Si vacancy near the interface of pseudomorphic Si₀.₅Ge₀.₅ on Si(001), site with 4 bonded Si neighbours, 3.4 Å into Si from interface 1
functional: TASK
remark: one site in one model; the defect moves or rebonds away from this site; the same calculation in HSE06 missed its lab check
(0/-1) charge transition level above the VBM of Si₀.₅Ge₀.₅: 0.09 eV
(-1/-2) charge transition level above the VBM of Si₀.₅Ge₀.₅: 0.19 eV

SiO₂ on Si₀.₅Ge₀.₅(001) coherently strained to Si, Si dangling bond (backed by two Si and one Ge, a centre of the Pb family) near the interface, 0.9 Å from interface 1 on the Si₀.₅Ge₀.₅ side
functional: HSE06
remark: one site in one model; one charge is only metastable; this method failed its lab check on Si and SiC
(+1/0) charge transition level above the VBM of Si₀.₅Ge₀.₅: -0.37 eV